Computed values

## trigonal Cd3Zn3S2Te4 [P3m1], strained +2.25% in shear between [1-100] and [0001]
DFT-PBEsol results
total energy per atom referenced to zero strain: 0.609 meV atom⁻¹
shear stress: 0.322 GPa

## rhombohedral Cs3Au3P2 [R-3m], under uniaxial strain of +2.25% in the [11-20] direction
DFT (r2SCAN) results
total energy per atom referenced to zero strain: 0.768 meV atom⁻¹
σ (uniaxial, tension positive): 0.333 GPa

## monoclinic Zn5S3Te2 [C2], +3% [010] uniaxial strain, lateral dimensions fixed
PET-OMat-S (machine-learned potential) results
total energy per atom referenced to zero strain: 5.091 meV atom⁻¹
σ (uniaxial, tension positive): 2.265 GPa

## orthorhombic CaLaPdZn2 [Imm2], +2.4% biaxial strain parallel to (100), zero out-of-plane strain
SevenNet-l3i5 (machine-learned potential) results
total energy per atom referenced to zero strain: 7.882 meV atom⁻¹
average of the two in-plane principal stresses (tension taken as positive): 2.131 GPa

## tetragonal MgInAlSe4 [I-4], (110)-plane biaxial strain: +0.5%
DFT-PBEsol results
total energy per atom referenced to zero strain: 0.246 meV atom⁻¹
average of the two in-plane principal stresses (tension taken as positive): 0.295 GPa

## Mg3ZnO4 [C2/m], +1.5% biaxial strain in the (100) plane, other dimensions held
rigid-ion Morse (force field) results
total energy per atom referenced to zero strain: 5.281 meV atom⁻¹
average of the two in-plane principal stresses (tension taken as positive): 5.796 GPa

## TaPd [P4/nmm], +3% biaxial strain in the (001) plane
EAM (force field) results
total energy per atom referenced to zero strain: 9.738 meV atom⁻¹
average of the two in-plane principal stresses (tension taken as positive): 3.292 GPa

## cubic Be3HgTe4 [P-43m], (110)-plane biaxial strain: +3%
GFN1-xTB (tight binding) results
total energy per atom referenced to zero strain: 20.71 meV atom⁻¹
average of the two in-plane principal stresses (tension taken as positive): 4.492 GPa

## tetragonal Zn2SiO4 [I-42m], under uniaxial strain of -0.5% in the [001] direction
MACE-MPA-0 (machine-learned potential) results
total energy per atom referenced to zero strain: 0.053 meV atom⁻¹
σ (uniaxial, tension positive): -0.264 GPa

## tetragonal YAg2Zn2 [I4/mmm], (110)-plane biaxial strain: +2.4%
PET-OMat-S (machine-learned potential) results
total energy per atom referenced to zero strain: 8.752 meV atom⁻¹
average of the two in-plane principal stresses (tension taken as positive): 2.877 GPa

## orthorhombic Cu2CdGeS2Se2 [Fmm2], -3.6% biaxial strain parallel to (001), zero out-of-plane strain
DFT (LDA) results
total energy per atom referenced to zero strain: 32.25 meV atom⁻¹
average of the two in-plane principal stresses (tension taken as positive): -7.545 GPa

## chalcopyrite ZnGeP2 [I-42d], (001)-plane biaxial strain: +2.4%
DFT (r2SCAN) results
total energy per atom referenced to zero strain: 9.391 meV atom⁻¹
average of the two in-plane principal stresses (tension taken as positive): 3.089 GPa

## CdTe, +2% biaxial strain parallel to (111), zero out-of-plane strain
DFT-PBEsol results
total energy per atom referenced to zero strain: 7.300 meV atom⁻¹
average of the two in-plane principal stresses (tension taken as positive): 1.748 GPa

## rhombohedral InGa3N4 [R3m], strained +2.25% in shear between [1-100] and [11-20]
DFT-PBEsol results
total energy per atom referenced to zero strain: 1.914 meV atom⁻¹
shear stress: 2.204 GPa

## triclinic Ca2V2O7 [P-1], under uniaxial strain of +1.5% in the [010] direction
DFT-PBEsol results
total energy per atom referenced to zero strain: 1.014 meV atom⁻¹
σ (uniaxial, tension positive): 1.671 GPa

## monoclinic TeSe2 [C2/m], under uniaxial strain of +1% in the [001] direction
optB86b-vdW results
remark: doubtful: it relaxed to a cell whose proportions differ from the given one's by over 8%
total energy per atom referenced to zero strain: 0.448 meV atom⁻¹
σ (uniaxial, tension positive): 0.533 GPa

## rhombohedral Al4PAs3 [R3m], (0001)-plane biaxial strain: -1%
DFT (r2SCAN) results
total energy per atom referenced to zero strain: 2.571 meV atom⁻¹
average of the two in-plane principal stresses (tension taken as positive): -1.869 GPa

## orthorhombic ZrGeO4 [Cmmm], -2.25% [100] uniaxial strain, lateral dimensions fixed
SevenNet-l3i5 (machine-learned potential) results
total energy per atom referenced to zero strain: 7.727 meV atom⁻¹
σ (uniaxial, tension positive): -9.758 GPa

## hexagonal YHBr2 [P6_3/mmc], (0001)-plane biaxial strain: +2.4%
rVV10 results
total energy per atom referenced to zero strain: 8.784 meV atom⁻¹
average of the two in-plane principal stresses (tension taken as positive): 2.516 GPa

## tetragonal YRu2GeSi [I4mm], (001)-plane biaxial strain: +3%
r²SCAN+SOC results
total energy per atom referenced to zero strain: 27.68 meV atom⁻¹
average of the two in-plane principal stresses (tension taken as positive): 8.464 GPa

## monoclinic InAl2P2Sb [Cm], under uniaxial strain of -1.2% in the [100] direction
DFT-PBEsol results
total energy per atom referenced to zero strain: 1.236 meV atom⁻¹
σ (uniaxial, tension positive): -1.327 GPa

## wurtzite BP [P63mc], -1.2% uniaxial strain along [0001]
DFT (r2SCAN) results
total energy per atom referenced to zero strain: 2.559 meV atom⁻¹
σ (uniaxial, tension positive): -5.924 GPa

## monoclinic GeSiN2O [Cm], (001)-plane biaxial strain: +0.5%
DFT-PBEsol results
total energy per atom referenced to zero strain: 0.513 meV atom⁻¹
average of the two in-plane principal stresses (tension taken as positive): 1.333 GPa

## cubic diamond (C), (110)-plane biaxial strain: +3%
DFT (LDA) results
total energy per atom referenced to zero strain: 37.72 meV atom⁻¹
average of the two in-plane principal stresses (tension taken as positive): 34.42 GPa

## cubic BeTe [F-43m], under uniaxial strain of -0.75% in the [110] direction
PET-OMat-S (machine-learned potential) results
total energy per atom referenced to zero strain: 0.473 meV atom⁻¹
σ (uniaxial, tension positive): -0.831 GPa

## monoclinic Hg3ZnTe4 [Pm], under uniaxial strain of -1.2% in the [100] direction
DFT (r2SCAN) results
total energy per atom referenced to zero strain: 0.946 meV atom⁻¹
σ (uniaxial, tension positive): -0.740 GPa

## tetragonal BeCdGe2As4 [I-4], under uniaxial strain of +2% in the [001] direction
DFT-PBEsol results
total energy per atom referenced to zero strain: 2.007 meV atom⁻¹
σ (uniaxial, tension positive): 1.478 GPa

## rhombohedral K2RbBiF6 [R3], +3% biaxial strain parallel to (11-20), zero out-of-plane strain
DFT-PBEsol results
total energy per atom referenced to zero strain: 6.065 meV atom⁻¹
average of the two in-plane principal stresses (tension taken as positive): 1.451 GPa

## ZrTiTe4 [P2/m], -3% uniaxial strain along [001], other dimensions held
rVV10 results
total energy per atom referenced to zero strain: 6.894 meV atom⁻¹
σ (uniaxial, tension positive): -2.509 GPa

## kesterite Cu2ZnSnS4, +3.6% biaxial strain parallel to (001), zero out-of-plane strain
r²SCAN+SOC results
total energy per atom referenced to zero strain: 24.35 meV atom⁻¹
average of the two in-plane principal stresses (tension taken as positive): 5.038 GPa

## B2 PdCu [Pm-3m], (111)-plane biaxial strain: -0.5%
MEAM (force field) results
total energy per atom referenced to zero strain: 0.592 meV atom⁻¹
average of the two in-plane principal stresses (tension taken as positive): -1.498 GPa

## trigonal MgBe5S2Te4 [P3m1], under uniaxial strain of -1.5% in the [0001] direction
DFT (r2SCAN) results
total energy per atom referenced to zero strain: 1.986 meV atom⁻¹
σ (uniaxial, tension positive): -2.001 GPa